DFT results

crystal; space group; functional; remark; result
K(H2SO4)(HSO4); P21/c; r2SCAN meta-GGA; -; stiffness matrix element C46 -0.5 GPa
Na3Ag2Cl6; R-3m; r2SCAN+rVV10; -; "nearest-neighbour bond length d(Ag–Cl) 2.55 angstrom; nearest-neighbour bond length d(Na–Cl) 2.77 angstrom"
Ra2PBr; R-3m; r2SCAN+rVV10 shifted to the HSE06 gap; -; "theoretical absorption onset relative to the band gap 0.02 eV; photon energy at which the direct absorption coefficient reaches 10 μm⁻¹ 2.65 eV; direct optical absorption coefficient α at λ = 589 nm 3.8 per μm; ideal PCE at 0.5 μm absorber thickness (direct transitions only) 23.4 %"
C12H14CdN4O7S; Cc; r2SCAN+rVV10; -; "hole eff. mass (c direction) 3.5 m_e; mh* normal to the bc plane 28 m_e"
V2NiP3; C2/m; r2SCAN meta-GGA; -; "nearest-neighbour bond length d(Ni–P) 2.27 angstrom; nearest-neighbour bond length d(V–P) 2.34 angstrom"
HfRuIn5; P4/mmm; r2SCAN meta-GGA; -; "CIELAB lightness L* 74; CIELAB a* 2; b* -4; metric chroma C*ab 4"
SrPbGeS4; P21/m; r2SCAN+rVV10; -; "⟨q_Bader⟩(Sr) 1.56 e; ⟨q_Bader⟩(Pb) 1.18 e; ⟨q_Bader⟩(Ge) 1.38 e; ⟨q_Bader⟩(S) -1.03 e"
Ta6Nb3Au; P21/m; r2SCAN meta-GGA; -; density of states at the Fermi level with spin-orbit coupling 0.88 per eV per atom
Pu2ICl3; C2/m; r2SCAN+rVV10; -; "Pu-projected spin moment magnitude from a calculation with spin-orbit coupling 5.16 μ_B; net μ_spin (SOC) 11.72 μB per formula unit"
AgAlP2S6; C2; HSE06 hybrid DFT; -; "theoretical smallest direct gap 3.17 eV; theoretical band-gap energy (incl. SOC) 2.82 eV"
C12H24CoN18O10; P-1; r2SCAN+rVV10; -; "spacing between the uppermost valence band and the next one of like spin 0.02 eV; ΔE to VB top of opposite spin 0.67 eV"
Nb4NiRh4; I4/mmm; r2SCAN meta-GGA; -; "CIELAB lightness L* 82; CIELAB a* -1; b* -1; metric chroma C*ab 1"
Rb6H4Se; Cmcm; r2SCAN + spin-orbit coupling; -; "spin-orbit-induced spin splitting in the valence band 0.00 meV; valence-band spin-splitting strength αv 0.00 eV Å; SOC-induced conduction-band spin splitting 0.00 meV; k-linear conduction-band spin-splitting coefficient 0.00 eV Å"
palladium dioxide; P63mc; HSE06 hybrid DFT; -; "theoretical smallest direct gap 2.95 eV; theoretical band-gap energy (incl. SOC) 2.59 eV"
CaRh2GaP; I4mm; r2SCAN meta-GGA; metallic, and in good metals electrons carry most of the heat; "ratio of bulk modulus to shear modulus 1.68; P-wave velocity VP 5.57 km s⁻¹; transverse speed of sound 3.21 km s⁻¹; vm 3.56 km s⁻¹; Debye temperature TD 413 K; amorphous limit of the lattice thermal conductivity 1.0 W m-1 K-1"
La2CoP; Amm2; r2SCAN meta-GGA; -; mean interband ε″ (800–2500 nm) 28
Pd5Al; Pnma; r2SCAN meta-GGA; -; compression modulus 178 GPa
CaAu2InAl; P4/nmm; r2SCAN meta-GGA; -; "n(Au 5d) per atom summed over filled states 9.6; EF-referenced center of mass of the occupied Au 5d partial DOS -5.25 eV; n(In 5s) per atom summed over filled states 1.3; EF-referenced center of mass of the occupied In 5s partial DOS -5.68 eV; n(In 5p) per atom summed over filled states 2.5; EF-referenced center of mass of the occupied In 5p partial DOS -3.12 eV"
KLi2CeI6; R3; r2SCAN+U; -; "convex hull distance ΔE_hull 41 meV per atom; mass density 4.03 g/cm³"
Y3Rh2Cu; P-3m1; r2SCAN meta-GGA; -; "ε1 at 633 nm -4.9; dielectric loss factor ε″ at 633 nm wavelength 10"
NaAcW2O8; I-4; r2SCAN shifted to the HSE06 gap; -; "n⊥c (λ = 589 nm) 1.98; refractive index along the c axis at 589 nm 1.94"
MnNi6Pt12; R-3; r2SCAN meta-GGA; -; "n(Mn 3d) per atom summed over filled states 5.5; EF-referenced center of mass of the occupied Mn 3d partial DOS -2.88 eV; n(Ni 3d) per atom summed over filled states 8.7; EF-referenced center of mass of the occupied Ni 3d partial DOS -2.14 eV; n(Pt 5d) per atom summed over filled states 9.0; EF-referenced center of mass of the occupied Pt 5d partial DOS -3.61 eV"
Cu2PtGa; P4/mmm; r2SCAN meta-GGA; -; ρλ product along the least favorable axis 9.69 ×10⁻¹⁶ Ω m²
K2GaTiCl6; P-1; HSE06 hybrid DFT; -; max abs(m) in Ti atomic spheres 0.83 μ_B